Computed values

At the LDA level, F substituting for O (next to 2 Pt) in Ca2PtO4 (Pbam) (1 in 16) (remark: doubtful: it includes the strain energy of another functional's geometry) shows a substitutional energy of 0.0 eV.